TiV2Si2C5 (No. 156) | PET-OMat-S (machine-learned potential) | ΔH_f: 0.01 eV atom⁻¹